Formula & Symmetry & System & Theory & Remark & Result & observed \\
\hline
Na2Mg(SeO4)2·2H2O & P-1 & - & r²SCAN+rVV10 & - & density 3.25 g/cm³; energy above competing phases -14 meV/atom; cohesive energy 3.93 eV/atom & - \\
half-Heusler TaFeSb & F-43m & - & r²SCAN+rVV10 & - & shear modulus 101 GPa; Young's modulus 259 GPa & - \\
MoTcN10Cl5 & Pm & - & DFT (r2SCAN) & - & volume 20 Å³/atom & - \\
KCN & R-3m & - & DFT (r2SCAN) & - & calculated least direct gap 5.25 eV & - \\
Li5Mn3Al2O10 & P-1 & - & DFT (PBE) & - & volume 9 Å³/atom & - \\
LiBO2 & Cc & - & DFT (r2SCAN) & - & density 2.89 g/cm³; energy above competing phases -25 meV/atom; cohesive energy 5.92 eV/atom & LiBO2 (P21/c): density 2.18 g/cm³ \\
MnPt2 & Pnma & - & DFT (r2SCAN) & - & volume 15 Å³/atom & - \\
MnSnI4 & C2/m & - & r²SCAN+U+rVV10 & - & formation energy -0.7 eV/atom & - \\
SrCa2BiN & P4/mmm & - & DFT (r2SCAN) & - & density 5.17 g/cm³; energy above competing phases 20 meV/atom; cohesive energy 3.75 eV/atom & - \\
MnO2 & Pa-3 & double counting: following, kelvin: 600 & PBEsol+DMFT at 600 K & - & magnetic ions' share of the states at the poorer edge of the gap by DMFT, taken as 0 if there is no gap or a wide band sets it 8 %; mean lasting moment of the Mn atoms by DMFT 4.8 μB & - \\
CsBaCo4As4 & Cmmm & - & DFT (r2SCAN) & - & density 6.49 g/cm³; energy above competing phases 28 meV/atom; cohesive energy 3.78 eV/atom; states at Fermi level 0.48 per eV per atom & - \\
SrN & P-62m & - & DFT (r2SCAN) & - & magnetic moment 0.0 μB/atom & - \\
Sr2CrRuO6 & Cmc21 & - & DFT (r2SCAN) & - & energy above competing phases 25 meV/atom & - \\
beta-CrPO4 & Cmcm & - & r²SCAN+rVV10 & - & magnetic moment 0.0 μB/atom & - \\
BaEuTe2 & R-3m & - & DFT (PBE) & - & magnetic moment 1.8 μB/atom & - \\
LaNb3O6 & R32 & - & DFT (r2SCAN) & - & volume 14 Å³/atom & - \\
LiMn2Zn2P3 & P3m1 & - & r²SCAN+rVV10 & - & volume 18 Å³/atom & - \\
Sc2Mn3Rh & Cmcm & - & DFT (r2SCAN) & - & volume 16 Å³/atom & - \\
CdAs2P2 & P21/c & - & DFT (r2SCAN) & - & magnetic moment 0.0 μB/atom & - \\
SrN2 & I4/mmm & - & DFT (r2SCAN) & - & density 4.15 g/cm³; energy above competing phases -185 meV/atom; cohesive energy 4.44 eV/atom & - \\
NaMn3SbO6 & C2 & - & r²SCAN+U & the magnetic order is undecided & magnetic moment 0.5 μB/atom & - \\
BaPdF4 & Cmc21 & - & DFT (r2SCAN) & - & formation energy -2.8 eV/atom & - \\
GdNiSi3 & Cmmm & - & DFT (PBE) & - & formation energy -0.7 eV/atom & - \\
CaHfF6 & Fm-3m & - & DFT (r2SCAN) & - & Debye mean of the sound speeds 2.53 km/s; highest sound speed in any direction 6.78 km/s; lowest sound speed in any direction 1.55 km/s; acoustic impedance of a polycrystal 18.5 MRayl; least lattice thermal conductivity at 300 K by Cahill's model 0.74 W/(m K) & - \\
Li2NiF5 & C2/m & transition: Néel & r²SCAN+U fit to orders, mean field & - & mean-field Néel temperature by the fit to orders 301 K & - \\
TlPdNb2O8 & P-1 & - & DFT (r2SCAN) & - & magnetic moment 0.0 μB/atom & - \\
Ca(ClO4)2 & P-42m & - & DFT (r2SCAN) & - & magnetic moment 0.0 μB/atom & - \\
Ca2FeSeCl4 & P-1 & - & r²SCANh & - & band gap by r2SCANh 1.66 eV; excess of the least direct gap over the band gap by r2SCANh 0.03 eV & - \\
PbF2 & P-62m & - & r²SCAN+rVV10 & - & density 8.87 g/cm³; energy above competing phases 14 meV/atom; cohesive energy 4.17 eV/atom & PbF2 (phase not stated): density 8.44 g/cm³ (298 K), cohesive energy 3.51 eV per atom (heats of formation) \\
FrNiO & Cmcm & - & DFT (r2SCAN) & - & volume 26 Å³/atom & - \\
LiNiVO4 & Imma & - & DFT (PBE) & - & formation energy -1.9 eV/atom & - \\
YP5 & P21/m & - & DFT (r2SCAN) & - & calculated band gap 0.3 eV & - \\